| formula | space group | theory | K_0 [GPa] |
|---|---|---|---|
| RbSb₅S₈ | Cm | r²SCAN+rVV10 | 26 |